Computed values

Task: estimate the AM05 result for BaCaCoNaN in Imma (remark: doubtful: it includes the strain energy of another functional's geometry).
Answer: mixing enthalpy with respect to P4/mmm Ba2CoNaN and P4/mmm Ca2CoNaN 44.19 meV per atom